Relaxed structures from a DFT study of an O vacancy holding one H in amorphous In-Mg oxide (In:Mg = 5:1)

They can include metastable forms and reference structures, such as a clean host or a free molecule. Learned potentials proposed many of the starting structures, and made any amorphous part.

A periodic cell (HIn50Mg10O84, charge +1), relaxed in r2SCAN:
145
Lattice="12.3507 0 0 0 12.3507 0 0 0 12.3507" pbc="T T T"
In 5.13 0.383 0.028
O 0.775 11.901 0.061
In 11.537 1.055 0.204
In 12.185 4.03 0.31
O 0.143 6.06 0.3
O 5.629 9.224 0.298
In 2.176 6.447 0.393
O 9.353 0.47 0.581
O 3.028 4.387 0.594
O 1.826 8.727 0.641
O 3.739 11.148 0.824
In 8.43 2.32 0.921
O 8.714 7.439 0.93
O 5.786 2.168 1.021
O 5.319 6.432 0.955
O 10.592 2.873 1.133
In 5.439 4.258 1.06
O 7.638 4.323 1.233
In 8.506 11.062 1.347
O 10.91 10.393 1.436
O 6.53 12.032 1.487
In 6.799 7.813 1.598
In 10.459 8.303 1.616
In 2.06 12.326 1.735
O 12.329 0.902 2.227
In 5.256 10.422 2.241
O 0.619 4.022 2.352
O 2.497 6.551 2.451
O 7.31 9.619 2.53
O 3.04 1.566 2.614
In 2.7 3.654 2.617
O 12.263 7.756 2.616
In 2.061 8.703 2.725
In 5.917 1.275 2.936
O 4.632 4.56 2.927
Mg 0.656 5.945 2.881
Mg 4.459 6.52 2.928
O 7.952 2.2 3.034
O 4.298 8.649 3.105
O 1.59 10.758 3.065
In 11.468 2.75 3.216
In 11.291 11.675 3.16
In 8.118 4.472 3.31
O 7.216 6.492 3.294
O 9.108 11.531 3.348
O 10.183 4.536 3.515
O 9.83 8.508 3.678
O 4.812 11.924 3.708
O 10.745 1.152 4.441
O 5.215 2.343 4.512
In 11.742 8.428 4.51
In 8.386 9.799 4.48
In 8.702 0.896 4.592
O 2.81 3.545 4.732
In 3.287 1.481 4.789
O 0.742 5.776 4.797
O 1.691 8.534 4.849
O 11.79 10.506 4.841
Mg 4.862 4.286 4.874
O 4.964 6.494 5.128
O 7.15 4.424 5.156
In 11.129 5.31 5.234
In 4.514 8.56 5.245
O 12.029 3.394 5.324
O 6.375 9.719 5.276
In 1.667 10.648 5.258
In 7.289 6.618 5.365
O 1.685 0.374 5.458
O 6.959 0.598 5.637
In 5.349 11.586 5.728
Mg 1.437 4.125 5.935
O 3.641 10.298 6.08
O 9.035 11.237 6.111
O 8.426 8.287 6.201
Mg 1.427 7.077 6.254
O 11.715 7.367 6.28
Mg 5.827 2.164 6.389
O 9.506 5.596 6.419
In 10.998 2.117 6.521
O 8.897 2.199 6.505
O 4.306 0.885 6.697
In 10.997 10.896 6.757
O 5.045 4.001 6.87
In 8.102 4.145 7.037
O 2.223 5.496 7.21
Mg 5.075 6.134 7.269
O 5.069 8.249 7.33
O 0.827 10.683 7.311
O 11.534 0.399 7.44
O 7.052 6.159 7.436
In 10.006 7.446 7.433
In 6.933 9.234 7.416
In 1.57 0.485 7.546
O 1.672 2.68 7.545
In 8.02 0.185 7.555
O 6.193 11.21 7.771
O 2.187 8.264 7.905
In 3.416 3.792 8.146
O 10.73 9.314 8.136
In 3.678 9.696 8.213
O 6.68 1.733 8.251
O 11.034 3.131 8.357
In 4.981 0.432 8.793
O 3.141 11.76 8.808
In 0.514 9.303 8.912
O 4.348 5.775 9.044
In 2.322 6.477 9.149
O 8.055 4.249 9.157
Mg 7.854 6.411 9.209
O 9.198 11.903 9.153
O 7.758 8.992 9.318
Mg 11.221 0.127 9.385
O 9.737 6.885 9.415
O 0.786 0.86 9.485
O 4.34 2.387 9.545
In 0.46 3.013 9.493
O 0.472 7.311 9.649
In 6.422 3.03 9.939
O 2.114 4.314 9.887
In 9.747 3.223 10.016
O 4.666 9.465 10.045
In 9.661 9.723 10.03
O 11.56 10.666 10.257
O 1.815 10.002 10.589
O 6.06 12.16 10.616
O 10.576 1.381 10.717
O 11.412 4.409 10.654
In 2.044 12.114 10.679
In 11.333 6.563 10.793
In 6.529 10.002 10.795
O 7.041 6.604 10.922
Mg 8.71 0.306 10.959
In 5.055 6.247 10.985
O 8.033 2.294 11.13
O 3.213 7.182 11.142
In 3.086 3.07 11.314
O 5.277 4.154 11.318
O 8.407 10.595 11.596
O 0.837 2.496 11.723
H 9.769 4.948 11.69
O 3.252 1.056 11.808
O 10.932 8.409 11.801
In 3.518 9.322 11.806
In 0.102 9.896 12.102
In 8.366 5.752 12.211

A periodic cell (HIn50Mg10O84, charge +1), relaxed in HSE06:
145
Lattice="12.3507 0 0 0 12.3507 0 0 0 12.3507" pbc="T T T"
In 5.094 0.395 0.02
O 0.778 11.887 0.073
In 11.573 1.059 0.214
In 12.206 4.039 0.303
O 0.188 6.042 0.257
O 5.623 9.236 0.295
In 2.191 6.451 0.396
O 9.384 0.489 0.622
O 3.036 4.38 0.588
O 1.85 8.73 0.651
O 3.734 11.165 0.816
In 8.521 2.355 0.935
O 8.699 7.45 0.948
O 5.617 2.176 1.045
O 5.368 6.43 0.958
O 10.632 2.886 1.144
In 5.438 4.264 1.056
O 7.641 4.314 1.232
In 8.482 11.094 1.349
O 10.886 10.399 1.457
O 6.516 12.057 1.456
In 6.8 7.83 1.632
In 10.455 8.311 1.626
In 2.044 12.288 1.762
O 12.312 0.879 2.241
In 5.252 10.436 2.22
O 0.633 4.025 2.354
O 2.508 6.563 2.446
O 7.3 9.643 2.525
O 2.973 1.541 2.645
In 2.709 3.624 2.6
O 12.246 7.73 2.626
In 2.078 8.69 2.733
In 5.895 1.283 2.913
O 4.618 4.565 2.92
Mg 0.685 5.944 2.906
Mg 4.463 6.518 2.923
O 7.924 2.212 3.004
O 4.323 8.644 3.112
O 1.678 10.727 3.09
In 11.492 2.757 3.224
In 11.219 11.693 3.161
In 8.117 4.489 3.305
O 7.245 6.497 3.319
O 9.062 11.56 3.363
O 10.173 4.512 3.536
O 9.831 8.556 3.683
O 4.852 11.918 3.695
O 10.714 1.177 4.425
O 5.199 2.331 4.502
In 11.742 8.451 4.497
In 8.381 9.813 4.488
In 8.677 0.949 4.572
O 2.795 3.541 4.717
In 3.271 1.491 4.801
O 0.733 5.762 4.815
O 1.65 8.529 4.846
O 11.794 10.531 4.816
Mg 4.837 4.272 4.864
O 4.986 6.501 5.136
O 7.17 4.404 5.152
In 11.127 5.303 5.233
In 4.571 8.566 5.239
O 12.025 3.385 5.336
O 6.395 9.739 5.285
In 1.68 10.632 5.262
In 7.277 6.589 5.388
O 1.713 0.347 5.483
O 6.969 0.607 5.636
In 5.353 11.595 5.715
Mg 1.436 4.122 5.936
O 3.659 10.273 6.068
O 9.031 11.194 6.146
O 8.397 8.248 6.222
Mg 1.401 7.076 6.256
O 11.684 7.377 6.25
Mg 5.811 2.167 6.383
In 11.004 2.106 6.525
O 8.915 2.188 6.5
O 9.538 5.564 6.45
O 4.315 0.875 6.683
In 11.009 10.89 6.735
O 5.005 3.998 6.85
In 8.129 4.116 7.017
O 2.185 5.495 7.225
Mg 5.083 6.119 7.272
O 5.101 8.25 7.328
O 0.816 10.665 7.303
O 11.541 0.384 7.423
O 7.055 6.081 7.441
In 10.003 7.445 7.435
In 6.941 9.253 7.421
In 8.006 0.186 7.538
In 1.563 0.471 7.552
O 1.685 2.665 7.552
O 6.188 11.225 7.752
O 2.193 8.272 7.919
In 3.408 3.796 8.146
O 10.722 9.323 8.126
O 6.677 1.725 8.244
In 3.693 9.687 8.201
O 11.054 3.059 8.387
In 4.963 0.438 8.778
O 3.131 11.753 8.792
In 0.508 9.305 8.912
O 4.325 5.78 9.033
O 8.081 4.171 9.14
In 2.313 6.481 9.143
Mg 7.9 6.254 9.193
O 9.193 11.967 9.154
O 7.749 9.111 9.325
Mg 11.23 0.16 9.377
O 9.744 6.829 9.386
O 0.788 0.853 9.484
O 4.363 2.404 9.53
In 0.476 3.006 9.503
O 0.467 7.316 9.634
In 6.438 2.994 9.949
O 2.121 4.294 9.889
In 9.612 9.879 9.945
In 9.771 3.213 10.03
O 4.651 9.494 10.048
O 11.537 10.672 10.257
O 1.79 10.004 10.599
O 6.001 12.177 10.606
O 10.584 1.373 10.749
O 11.404 4.414 10.658
In 2.035 12.102 10.674
In 11.333 6.575 10.786
In 6.507 10.051 10.807
O 7.048 6.557 10.867
Mg 8.749 0.34 10.997
In 5.066 6.232 10.957
O 8.046 2.3 11.168
O 3.238 7.169 11.152
In 3.112 3.073 11.308
O 5.3 4.152 11.311
O 8.391 10.66 11.596
O 3.241 1.06 11.745
O 0.825 2.495 11.725
H 9.751 4.98 11.697
In 3.514 9.32 11.801
O 10.995 8.371 11.873
In 0.092 9.891 12.102
In 8.342 5.779 12.224
